First-principles data

Calculations on a (100) slab of orthorhombic Mg₂SSe (space group Pmmn) (3.8 Å film) with GGA-PBEsol yield an ionization energy of 5.38 eV.
With GGA-PBEsol, we obtain for monoclinic FeCuTi₄Si₄ (space group Cm) a volume per atom of 13.9 A^3/atom.
Calculations on the neutral point defect Hᵢ in trigonal Na₂Nb₂Se₃S (space group P3m1) (32-atom cell, from the pure elements) with r²SCAN+rVV10 yield an E_form of 0.72 eV.
Calculations on a (100) slab of tetragonal ZrV₂B₂ (space group I4/mmm) (8.5 Å film) with HSE yield an electronic DOS in a window of about ±0.2 eV centered on the Fermi energy of 0.611 states/eV per atom.
With r²SCAN+D3(BJ)-ATM, we obtain for the point defect Re_In in thortveitite-type indium germanate (space group C2/m) (1 in 6) (remark: doubtful: the moment doesn't fit the electron count, so bands are partly filled on this k-mesh) a net spin magnetic moment per cell of 2.83 μB and a highest spin magnetic moment among all atomic sites of 1.611 μB.
With BEEF-vdW, we obtain for a neutral B interstitial in BaNi2Ga2 (space group Cmcm) (30-atom cell, from the pure elements) (remark: doubtful: it includes the strain energy of another functional's geometry) an E_form of 0.37 eV.
With r²SCAN, we obtain for a (101̄0) slab of trigonal KScSe₂ (space group P3̄m1) (13.6 Å film) an ionization energy of 5.21 eV.
Calculations on a (100) slab of tetragonal Ti₃Sn (space group I4/mmm) (8.0 Å film) with PET-OMAD-S (machine-learned potential) yield a surface energy of 1.69 J/m^2.
With GGA-PBEsol, we obtain for monoclinic Cd₄Ge₄As₃P₅ (space group Cm) a volume per atom of 23.8 A^3/atom.
With r²SCAN, we obtain for a (101̄0) slab of trigonal cesium hexachloroplumbate(IV) (space group P3̄m1) (6.3 Å film) a CBM depth below vacuum of 4.67 eV.
With GGA-PBEsol, we obtain for the point defect Ag_In in rhombohedral indium sulfide (space group R3̄c) (1 in 16) a substitution energy E_sub of 2.68 eV.
Calculations on a (112̄0) slab of rhombohedral Ti₂CoAl (space group R3m) (4.3 Å film) with GGA-PBEsol yield a vacuum work function of 3.74 eV.
With HISS, we obtain for the (110) surface of NbW2Ge2Si4 (space group I4mm) (6.9 Å film) a calculated band-gap energy of 0.00 eV.
Calculations on the neutral point defect Hfᵢ in monoclinic HfSn₂GeO₈ (space group Cm) (36-atom cell) with HSE yield a largest host-atom relaxation distance of 3.296 Å.
Calculations on the point defect Cl_O in rhombohedral Sc₂AsO (space group R3̄m) (14.3% Cl) with GGA-PBEsol yield an electronic DOS in a window of about ±0.4 eV centered on the Fermi energy of 0.373 states/eV per atom.
With GGA-PBEsol, we obtain for monoclinic In₃BiSe (space group P2₁/m) a Hill shear modulus of 11.97 GPa, an isotropic Young's modulus in the Voigt–Reuss–Hill (VRH) scheme of 31.04 GPa, a Poisson's ratio (Voigt–Reuss–Hill average) of 0.296, an aggregate compressional wave velocity V_P of 2.390 km/s, a shear sound speed (polycrystalline) of 1.286 km/s and a θ_D^el of 139.1 K.